Simulation summary

Formula & Space group & System & Functional & Remark & Formation energy [eV] \\
\hline
MgRh$_{2}$Al & Fm-3m, #225 & neutral V$_{Mg}$ center, supercell size: 32 atoms, reference: pure elements & HSE06 hybrid DFT & doubtful: it includes the strain energy of another functional's geometry & 3.4 \\